DFT results

formula  space group  case  method  result
Sr₂YFe₃O₈ (strontium yttrium iron oxide)  P4/mmm  -  r²SCAN+U  average Sr vibrational frequency ωav 127 cm-1; average Y vibrational frequency ωav 175 cm-1; average Fe vibrational frequency ωav 271 cm-1; average O vibrational frequency ωav 390 cm-1
YInS₂ (yttrium indium sulfide)  R3m  -  r²SCAN + SOC  Seebeck coefficient at zero doping and T = 600 K 344 μV/K; Seebeck coefficient at zero doping and T = 900 K 266 μV/K
AcOCl  P4/nmm  valence-band holes  HSE06 + SOC  thermoelectric power (TEP) at 600 K with doping of 1e+18 per cubic centimetre 844 μV/K; thermoelectric power (TEP) at 600 K with doping of 1e+19 per cubic centimetre 645 μV/K; thermoelectric power (TEP) at 600 K with doping of 1e+20 per cubic centimetre 447 μV/K; thermoelectric power (TEP) at 600 K with doping of 1e+21 per cubic centimetre 248 μV/K
SrH₄P₂O₆  P1̄  -  r²SCAN+rVV10  average Sr vibrational frequency ωav 139 cm-1; average H vibrational frequency ωav 1536 cm-1; average P vibrational frequency ωav 575 cm-1; average O vibrational frequency ωav 476 cm-1